Simulation summary

According to r²SCAN, YMg<sub>2</sub>Pt (space group Cmcm, orthorhombic) has an energy of formation of -0.8 eV/atom. At the r²SCAN level, BaCo<sub>2</sub>P<sub>2</sub> (space group I4/mmm, tetragonal) shows a mean Bader basin volume (Ba) of 24.9 Å³, a mean Bader basin volume (Co) of 11.9 Å³ and a mean Bader basin volume (P) of 20.3 Å³. According to r2SCAN+rVV10, Rb<sub>2</sub>CdNp<sub>3</sub>S<sub>8</sub> (space group Cm, monoclinic) has a volume of 32 Å³/atom. At the r2SCAN+rVV10 level, Rb3CrS3 (space group P-1) shows an energy of formation of -1.2 eV/atom.